Relaxed structures from a DFT study of a free-standing (111) film of 6 cation layers cut from monoclinic (P21/c) Hf0.5Zr0.5O2; Hf and Zr in alternate planes, bare, doped with 2 N for O and 1 O vacancy per 49 Å² cell

They can include metastable forms, forms that only their symmetry keeps from distorting, and reference structures, such as a clean host or a free molecule. Many lattices were held, and may come from another functional. Learned potentials proposed many of the starting structures, and made any amorphous part.

A film (12 Hf, 2 N, 45 O and 12 Zr atoms), relaxed in r2SCAN+rVV10:
71
Lattice="7.2949 0 0 -3.1298 6.7151 0 0 0 30.2" pbc="T T F"
O -1.099 6.048 7.016
O -0.306 1.169 7.344
O 1.777 5.345 7.301
O 3.485 2.047 7.551
Zr 5.235 0.617 8.023
Zr 1.663 1.015 7.96
Hf -0.104 4.815 8.243
Hf 3.197 4.063 8.31
O 1.28 3.194 8.642
O 5.261 4.085 8.663
O 0.165 6.598 9.161
O 3.119 5.901 9.308
O 5.535 1.593 9.804
O 1.123 0.92 10.026
O 3.286 3.343 10.228
O -0.139 4.376 10.426
Zr 5.295 3.375 10.753
Zr 1.37 2.895 10.869
Hf 6.548 0.197 11.039
Hf -0.467 6.451 11.152
O -2.364 5.476 11.48
O 1.521 6.511 11.661
O -0.45 2.174 11.887
O 2.394 1.473 12.15
O 1.877 3.93 12.58
O 4.694 3.21 12.838
O -0.394 5.552 13.079
O 3.485 6.654 13.263
Zr 1.584 5.664 13.633
Zr -2.306 5.18 13.705
Hf 6.236 2.019 13.932
Hf 2.833 2.51 13.858
O 4.334 1.061 14.297
O 0.919 2.135 14.47
O 3.127 4.46 14.724
O -1.342 3.736 14.996
O -1.812 6.235 15.407
O 0.972 5.509 15.686
O 6.307 1.117 15.882
O 2.884 2.228 16.074
Zr 0.981 1.252 16.449
Zr 4.392 0.766 16.527
Hf -0.888 4.802 16.694
Hf 2.536 4.305 16.766
O 0.614 3.361 17.135
O 4.505 4.439 17.302
O 2.527 0.055 17.57
O 2.221 6.016 17.82
O 4.852 1.792 18.24
O 0.39 1.085 18.507
O 2.617 3.408 18.698
O -0.828 4.557 18.933
Zr 4.574 3.539 19.318
Zr 0.705 3.098 19.353
Hf 5.812 0.377 19.49
Hf -1.205 6.629 19.581
O 4.233 5.649 19.926
O 0.732 6.679 20.144
O 6.165 2.345 20.29
O 1.677 1.644 20.648
O 1.168 4.15 21.028
N 4.093 3.421 21.455
N 5.883 0.154 21.678
O -1.195 5.795 21.902
Zr 4.117 5.354 22.04
Zr 0.9 5.948 22.135
Hf 5.624 2.075 22.242
Hf 2.107 2.736 22.326
O 3.697 1.267 22.933
O 0.143 2.437 23.013
O 2.349 4.681 23.184

A film (12 Hf, 2 N, 45 O and 12 Zr atoms), relaxed in r2SCAN+rVV10:
71
Lattice="7.2949 0 0 -3.1298 6.7151 0 0 0 30.3" pbc="T T F"
O -1.183 6.036 7.024
O -0.39 1.162 7.347
O 1.693 5.334 7.306
O 3.401 2.035 7.555
Zr 5.151 0.607 8.024
Zr 1.578 1.004 7.966
Hf 3.116 4.051 8.314
Hf -0.187 4.803 8.252
O 1.2 3.184 8.65
O 5.182 4.068 8.667
O 0.083 6.586 9.168
O 3.045 5.892 9.304
O 5.446 1.576 9.81
O 1.043 0.91 10.033
O 3.205 3.341 10.234
O -0.221 4.362 10.437
Zr 5.215 3.359 10.757
Zr 1.294 2.883 10.879
Hf 6.465 0.18 11.039
Hf -0.548 6.441 11.16
O -2.443 5.464 11.483
O 1.443 6.486 11.665
O -0.531 2.152 11.888
O 2.33 1.469 12.148
O 1.791 3.914 12.6
O 4.612 3.192 12.84
O -0.481 5.563 13.098
O 3.398 6.63 13.27
Zr 1.501 5.65 13.644
Zr -2.393 5.156 13.701
Hf 6.157 1.988 13.931
Hf 2.751 2.487 13.879
O 4.252 1.045 14.31
O 0.848 2.087 14.461
O 3.047 4.435 14.747
O -1.391 3.716 14.97
O -1.957 6.164 15.437
O 0.919 5.504 15.71
O 6.215 1.148 15.904
O 2.817 2.213 16.121
Zr 0.907 1.212 16.467
Zr 4.339 0.755 16.577
Hf -0.948 4.751 16.664
Hf 2.458 4.305 16.788
O 0.594 3.348 17.112
O 4.447 4.309 17.33
O -0.643 6.689 17.508
O 2.203 6.02 17.859
O 4.63 1.694 18.39
N 0.299 1.06 18.518
O 2.513 3.541 18.846
O -0.891 4.479 18.873
Zr 0.611 2.974 19.289
Zr 4.498 3.547 19.311
Hf -1.312 6.601 19.447
Hf 5.802 0.325 19.588
N 4.279 5.604 20.197
O 6.064 2.315 20.32
O 0.644 6.413 20.299
O 1.774 1.584 20.643
O 0.608 3.824 21.312
O 4.129 3.303 21.707
O 5.787 0.189 21.871
Hf -1 2.953 22.209
Zr 4.038 5.355 22.207
Zr 0.805 5.928 22.238
Hf 2.162 2.481 22.393
O -1.269 4.938 22.75
O 3.162 0.872 23.031
O 2.309 4.583 23.065
O 0.383 2.08 23.276

A film (12 Hf, 2 N, 45 O and 12 Zr atoms), relaxed in r2SCAN+rVV10:
71
Lattice="7.2949 0 0 -3.1298 6.7151 0 0 0 30.4" pbc="T T F"
O -1.173 6.155 7.009
O -0.382 1.272 7.335
O 1.702 5.449 7.292
O 3.408 2.153 7.542
Zr 5.158 0.72 8.013
Zr 1.586 1.122 7.953
Hf -0.179 4.92 8.236
Hf 3.124 4.167 8.302
O 1.206 3.3 8.634
O 5.189 4.189 8.653
O 0.091 6.704 9.153
O 3.043 6.005 9.3
O 5.46 1.696 9.795
O 1.049 1.026 10.019
O 3.214 3.448 10.218
O -0.213 4.482 10.42
Zr 5.224 3.476 10.743
Zr 1.299 3.004 10.862
Hf 6.474 0.301 11.03
Hf -0.541 6.559 11.144
O -2.437 5.58 11.47
O 1.447 6.617 11.655
O -0.523 2.276 11.878
O 2.329 1.585 12.136
O 1.803 4.039 12.576
O 4.62 3.312 12.827
O -0.471 5.669 13.075
O 6.539 0.038 13.257
Zr 1.508 5.772 13.628
Zr -2.383 5.273 13.687
Hf 6.166 2.119 13.929
Hf 2.756 2.612 13.854
O 4.253 1.169 14.3
O 0.853 2.222 14.45
O 3.054 4.559 14.721
O -1.4 3.844 14.973
O -1.895 6.31 15.407
O 0.912 5.618 15.69
O 6.229 1.235 15.875
O 2.809 2.338 16.1
Zr 0.919 1.318 16.442
Zr 4.323 0.88 16.543
Hf -0.965 4.903 16.683
Hf 2.449 4.419 16.757
O 0.539 3.459 17.083
O 4.432 4.496 17.296
O 2.504 0.102 17.579
O 2.198 6.157 17.801
O 4.757 1.888 18.299
N 0.341 1.172 18.503
O 2.465 3.635 18.754
O -0.88 4.618 18.952
Zr 0.559 3.045 19.201
Zr 4.46 3.669 19.303
Hf 5.858 0.446 19.457
Hf -1.327 6.694 19.62
N 4.158 5.722 20.079
O 0.823 6.617 20.282
O 6.128 2.445 20.462
O 1.695 1.885 20.604
O 3.903 3.349 21.316
O -1.225 6.177 21.852
Zr 4.111 5.331 22.134
O 5.892 0.285 22.205
Zr 0.774 6.236 22.225
Hf 2.108 2.541 22.393
Hf 5.61 2.396 22.467
O 1.948 4.568 22.545
O 0.252 2.37 23.034
O 3.692 1.399 23.096
O 5.117 4.098 23.391

A film (12 Hf, 2 N, 45 O and 12 Zr atoms), relaxed in r2SCAN+rVV10:
71
Lattice="7.2949 0 0 -3.1298 6.7151 0 0 0 30.5" pbc="T T F"
O -1.131 6.074 7.023
O -0.338 1.199 7.35
O 1.747 5.371 7.307
O 3.453 2.073 7.556
Zr 5.204 0.643 8.03
Zr 1.631 1.042 7.965
Hf -0.134 4.841 8.249
Hf 3.17 4.09 8.316
O 1.252 3.221 8.648
O 5.235 4.105 8.666
O 0.135 6.624 9.166
O 3.096 5.929 9.31
O 5.5 1.614 9.814
O 1.094 0.946 10.032
O 3.258 3.378 10.234
O -0.168 4.4 10.432
Zr 5.268 3.397 10.757
Zr 1.342 2.92 10.87
Hf 6.522 0.219 11.048
Hf -0.495 6.476 11.158
O -2.388 5.5 11.487
O 1.497 6.522 11.665
O -0.476 2.195 11.891
O 2.388 1.508 12.139
O 1.833 3.949 12.592
O 4.669 3.234 12.844
O -0.425 5.598 13.095
O 3.457 6.67 13.273
Zr 1.558 5.685 13.638
Zr -2.327 5.19 13.716
Hf 6.215 2.048 13.946
Hf 2.808 2.534 13.858
O 4.305 1.084 14.307
O 0.91 2.112 14.457
O 3.093 4.478 14.727
O -1.35 3.76 15.001
O -1.858 6.221 15.442
O 0.939 5.528 15.704
O 6.281 1.171 15.886
O 2.853 2.255 16.097
Zr 0.972 1.231 16.431
Zr 4.366 0.793 16.517
Hf 2.483 4.335 16.765
Hf -0.921 4.82 16.761
O 0.585 3.331 17.089
O 4.451 4.408 17.289
O 2.544 0.069 17.6
O 2.29 6.11 17.742
O 4.815 1.811 18.282
O 0.388 1.075 18.485
O 2.484 3.646 18.786
N -0.865 4.517 19.009
Zr 0.592 3.01 19.207
Zr 4.547 3.554 19.286
Hf 5.806 0.347 19.46
Hf -1.116 6.524 19.694
O 4.164 5.727 20.132
N 0.913 6.521 20.346
O 6.191 2.204 20.464
O 1.731 1.809 20.568
O 4.042 3.32 21.3
O -1.211 6.045 21.88
Zr 4.175 5.222 22.261
Zr 0.845 6.134 22.278
Hf 2.157 2.464 22.357
O 5.996 0.177 22.526
Hf 5.657 2.268 22.486
O 2.068 4.466 22.533
O 0.3 2.375 22.999
O 3.713 1.341 23.079
O 5.097 3.968 23.477

A film (12 Hf, 2 N, 45 O and 12 Zr atoms), relaxed in r2SCAN+rVV10:
71
Lattice="7.2949 0 0 -3.1298 6.7151 0 0 0 30.3" pbc="T T F"
O -1.119 6.091 6.992
O -0.324 1.218 7.315
O 1.76 5.387 7.273
O 3.466 2.09 7.524
Zr 1.644 1.061 7.934
Zr 5.219 0.658 7.994
Hf -0.121 4.857 8.217
Hf 3.182 4.106 8.283
O 1.265 3.238 8.617
O 5.248 4.12 8.634
O 0.151 6.639 9.134
O 3.113 5.948 9.273
O 5.512 1.628 9.78
O 1.11 0.964 10.001
O 3.269 3.4 10.204
O -0.156 4.416 10.403
Zr 5.281 3.41 10.721
Zr 1.357 2.939 10.847
Hf 6.534 0.234 11.012
Hf -0.479 6.495 11.126
O -2.374 5.516 11.451
O 1.512 6.536 11.634
O -0.464 2.206 11.86
O 2.404 1.526 12.108
O 1.84 3.963 12.573
O 4.679 3.245 12.806
O -0.413 5.628 13.064
O 3.468 6.681 13.242
Zr 1.569 5.705 13.616
Zr -2.319 5.202 13.662
Hf 2.823 2.538 13.838
Hf 6.225 2.051 13.913
O 4.326 1.102 14.285
O 0.925 2.112 14.43
O 3.114 4.483 14.699
O -1.308 3.787 14.934
O -1.862 6.23 15.4
O 0.969 5.553 15.684
O 6.292 1.205 15.873
O 2.866 2.251 16.079
Zr 0.988 1.242 16.404
Zr 4.399 0.803 16.556
Hf 2.516 4.352 16.739
Hf -0.911 4.832 16.673
O 0.598 3.367 17.063
O 4.497 4.368 17.246
O 2.521 0.039 17.577
O 2.336 6.099 17.755
O 4.808 1.774 18.321
O 0.392 1.132 18.459
O 2.515 3.579 18.723
O -0.834 4.501 18.896
Zr 0.617 3.015 19.174
Zr 4.521 3.589 19.287
Hf 5.821 0.304 19.544
Hf -1.173 6.601 19.702
N 4.264 5.647 20.042
N 0.886 6.319 20.264
O -1.072 2.329 20.416
O 1.746 1.834 20.515
O 3.99 3.245 21.272
O -1.209 6.247 21.9
Zr 4.19 5.237 22.11
O 5.971 0.172 22.151
Zr 0.853 6.09 22.229
Hf 5.688 2.288 22.433
Hf 2.19 2.402 22.358
O 2.089 4.423 22.597
O 0.334 2.243 22.985
O 3.806 1.325 23.069
O 5.291 4.03 23.308

A film (12 Hf, 2 N, 45 O and 12 Zr atoms), relaxed in r2SCAN+rVV10:
71
Lattice="7.2949 0 0 -3.1298 6.7151 0 0 0 30.3" pbc="T T F"
O -1.175 6.108 6.98
O -0.375 1.284 7.299
O 1.714 5.408 7.267
O 3.412 2.107 7.524
Zr 1.592 1.081 7.914
Zr 5.177 0.687 7.98
Hf -0.173 4.864 8.2
Hf 3.133 4.13 8.282
O 1.227 3.261 8.61
O 5.205 4.111 8.61
O 0.112 6.64 9.117
O 3.156 6 9.197
O 5.413 1.616 9.798
O 1.1 1.014 9.988
O 3.196 3.501 10.247
O -0.187 4.415 10.399
Zr 5.246 3.43 10.724
Zr 1.311 2.945 10.848
Hf 6.53 0.234 10.97
Hf -0.481 6.502 11.115
O -2.356 5.558 11.407
O 1.545 6.371 11.578
O -0.477 2.183 11.815
O 2.352 1.516 12.136
N 4.669 3.283 12.805
O 1.531 3.784 12.797
O -0.407 5.732 13.063
O 6.622 0.018 13.192
Zr -2.286 5.241 13.649
Zr 1.584 5.69 13.597
Hf 6.093 2.094 13.788
Hf 2.975 2.613 13.752
O 4.375 1.056 14.223
O 3.139 4.573 14.664
O -1.108 3.814 14.86
O -1.906 6.253 15.427
O 0.959 5.555 15.657
O 6.366 1.313 15.753
N 2.637 2.2 15.833
Zr 4.373 0.814 16.452
Zr 0.971 1.212 16.57
Hf 2.485 4.276 16.675
Hf -0.9 4.821 16.656
O 0.557 3.38 17.143
O 4.503 4.3 17.18
O 2.552 0.031 17.583
O 2.346 6.097 17.697
O 4.823 1.764 18.214
O 0.393 1.091 18.57
O 2.558 3.52 18.668
O -0.885 4.534 18.909
Zr 4.542 3.528 19.202
Zr 0.674 3.104 19.354
Hf 5.833 0.343 19.469
Hf -1.199 6.594 19.655
O 4.214 5.627 19.944
O 0.827 6.57 20.117
O 6.086 2.308 20.341
O 1.787 1.696 20.549
O 0.97 4.056 21.109
O 3.933 3.371 21.224
O 5.922 0.087 21.744
O -1.156 5.938 21.684
Zr 0.91 5.915 22.099
Zr 4.225 5.155 22.169
Hf 2.017 2.63 22.329
Hf 5.592 2.216 22.365
O 3.744 1.262 22.83
O 0.25 2.053 22.981
O 2.339 4.595 23.094
O 5.284 3.929 23.32

A film (12 Hf, 2 N, 45 O and 12 Zr atoms), relaxed in r2SCAN+rVV10:
71
Lattice="7.2949 0 0 -3.1298 6.7151 0 0 0 30.4" pbc="T T F"
O -1.153 6.072 7.004
O 1.731 5.411 7.35
O -0.362 1.275 7.367
O 3.435 2.089 7.597
Zr 1.625 1.044 7.927
Zr 5.199 0.686 8.079
Hf -0.158 4.856 8.253
Hf 3.17 4.154 8.36
O 1.248 3.225 8.622
O 5.219 4.093 8.666
O 0.089 6.626 9.186
O 3.175 6.014 9.275
O 5.38 1.607 9.922
O 1.075 0.978 9.994
O 3.184 3.56 10.321
O -0.166 4.391 10.408
Zr 1.289 2.85 10.729
Zr 5.262 3.445 10.816
Hf 6.528 0.237 11.089
Hf -0.441 6.488 11.234
O -2.34 5.555 11.479
O 1.578 6.218 11.631
O -0.403 2.248 11.868
O 2.434 1.653 12.089
O 4.724 3.232 12.815
O -0.363 5.525 13.071
O 6.647 0.06 13.233
Zr -2.396 5.215 13.784
Zr 1.553 5.89 13.788
Hf 6.279 2.088 14.007
Hf 2.944 2.458 13.999
N 4.409 1.089 14.403
O 0.986 2.174 14.441
N 2.993 4.47 14.525
O -1.34 3.811 15.018
O -1.826 6.287 15.432
O 0.937 5.563 15.796
O 6.375 1.23 15.96
O 2.89 2.285 16.175
Zr 1.012 1.303 16.527
Zr 4.43 0.814 16.601
Hf 2.506 4.365 16.74
Hf -0.888 4.858 16.743
O 0.607 3.397 17.15
O 4.491 4.457 17.289
O 2.53 0.093 17.626
O 2.316 6.099 17.84
O 4.888 1.842 18.315
O 0.396 1.138 18.58
O 2.578 3.531 18.72
O -0.845 4.576 18.943
Zr 4.548 3.594 19.275
Zr 0.692 3.134 19.394
Hf 5.871 0.415 19.571
Hf -1.186 6.655 19.692
O 4.243 5.686 20.016
O 0.837 6.658 20.18
O 6.118 2.383 20.433
O 1.77 1.731 20.612
O 1.012 4.114 21.14
O 3.942 3.429 21.29
O -1.136 5.972 21.736
O 5.941 0.147 21.806
Zr 0.915 5.967 22.146
Zr 4.241 5.212 22.238
Hf 5.605 2.275 22.443
Hf 2.028 2.693 22.383
O 3.752 1.317 22.886
O 0.264 2.123 23.052
O 2.345 4.654 23.152
O 5.286 3.987 23.396

A film (12 Hf, 2 N, 45 O and 12 Zr atoms), relaxed in r2SCAN+rVV10:
71
Lattice="7.2949 0 0 -3.1298 6.7151 0 0 0 30.3" pbc="T T F"
O -1.198 6.099 6.978
O 1.693 5.403 7.237
O -0.386 1.266 7.277
O 3.398 2.098 7.498
Zr 5.164 0.671 7.943
Zr 1.579 1.075 7.913
Hf 3.123 4.125 8.25
Hf -0.177 4.868 8.193
O 1.219 3.258 8.596
O 5.205 4.086 8.586
O 0.094 6.648 9.106
O 3.119 5.988 9.186
O 5.418 1.606 9.756
O 1.061 0.99 9.986
O 3.21 3.497 10.19
O -0.212 4.418 10.384
Zr 5.245 3.397 10.649
Zr 1.323 2.95 10.841
Hf 6.479 0.238 10.968
Hf -0.515 6.525 11.109
O -2.401 5.509 11.383
O 1.478 6.439 11.566
O -0.515 2.186 11.832
O 2.475 1.594 12.014
O 4.641 3.265 12.73
O 1.656 3.912 12.653
O -0.522 5.824 13.13
O 3.445 6.656 13.162
Zr 4.899 5.124 13.501
Zr 1.541 5.723 13.606
Hf 2.806 2.537 13.839
Hf 6.264 2.036 13.945
O 4.356 1.131 14.22
O 0.979 1.818 14.375
O 3.16 4.523 14.624
O -1.287 3.898 14.848
O 0.997 5.524 15.601
O 6.337 1.083 15.798
O 2.914 2.343 15.98
Zr 4.3 0.789 16.541
Zr 0.951 1.456 16.538
Hf 2.545 4.379 16.752
Hf -0.778 4.753 16.753
N 0.675 3.37 17.146
O 4.558 4.453 17.168
N 2.399 0.049 17.297
O 2.252 6.104 17.773
O 4.858 1.83 18.201
O 0.344 1.127 18.56
O 2.643 3.569 18.699
O -0.837 4.582 18.925
Zr 4.584 3.586 19.23
Zr 0.715 3.118 19.34
Hf 5.849 0.409 19.507
Hf -1.212 6.65 19.548
O 4.225 5.672 19.926
O 0.806 6.667 20.084
O 6.1 2.376 20.354
O 1.795 1.726 20.527
O 1.011 4.12 21.079
O 3.955 3.425 21.228
O -1.156 5.974 21.635
O 5.92 0.145 21.713
Zr 0.887 5.97 22.055
Zr 4.235 5.22 22.163
Hf 2.025 2.692 22.308
Hf 5.591 2.28 22.375
O 3.745 1.321 22.818
O 0.258 2.112 22.964
O 2.345 4.656 23.076
O 5.291 3.997 23.322

A film (12 Hf, 2 N, 45 O and 12 Zr atoms), relaxed in r2SCAN+rVV10:
71
Lattice="7.2949 0 0 -3.1298 6.7151 0 0 0 30.3" pbc="T T F"
O -1.161 6.11 6.976
O 1.72 5.409 7.243
O -0.36 1.252 7.292
O 3.43 2.107 7.493
Zr 1.605 1.079 7.917
Zr 5.178 0.69 7.961
Hf 3.14 4.125 8.239
Hf -0.15 4.878 8.197
O 1.241 3.258 8.586
O 5.218 4.123 8.599
O 0.117 6.658 9.115
O 3.111 5.97 9.213
O 5.447 1.629 9.754
O 1.092 0.997 9.991
O 3.23 3.461 10.183
O -0.173 4.43 10.378
Zr 5.248 3.446 10.67
Zr 1.356 2.957 10.84
Hf 6.513 0.225 10.958
Hf -0.496 6.512 11.124
O -2.379 5.529 11.415
O 1.505 6.502 11.606
O -0.504 2.227 11.764
O 2.402 1.535 12.116
O 1.703 3.909 12.637
O 4.625 3.255 12.755
O -0.433 5.701 13.087
O 3.466 6.705 13.182
Zr 1.571 5.714 13.619
Hf 6.221 2.115 13.717
Zr -2.334 5.231 13.691
Hf 2.777 2.546 13.898
O 4.558 1.112 14.412
O 0.785 2.006 14.467
O 3.1 4.514 14.64
O -1.332 3.732 14.907
O -2.033 6.223 15.431
O 0.931 5.492 15.631
N 2.833 2.274 16.018
Zr 1.127 1.292 16.516
Zr 4.183 0.744 16.616
Hf 2.499 4.33 16.716
Hf -0.934 4.813 16.685
O 0.559 3.361 17.115
O 4.492 4.331 17.236
N 2.538 0.03 17.542
O 2.545 6.233 17.561
O 4.897 1.812 18.207
O 0.413 1.152 18.549
O 2.534 3.679 18.715
O -0.873 4.516 18.917
Zr 4.55 3.555 19.221
Zr 0.682 3.113 19.365
Hf 5.906 0.379 19.467
Hf -1.166 6.624 19.62
O 4.262 5.66 19.938
O 0.893 6.542 20.064
O 6.107 2.31 20.358
O 1.86 1.726 20.524
O 0.947 4.037 21.146
O 3.966 3.406 21.234
O 5.965 0.099 21.733
O -1.11 5.967 21.682
Zr 0.95 5.923 22.07
Zr 4.279 5.184 22.178
Hf 2.054 2.643 22.328
Hf 5.64 2.227 22.383
O 3.793 1.277 22.817
O 0.299 2.029 22.99
O 2.379 4.61 23.083
O 5.335 3.947 23.324
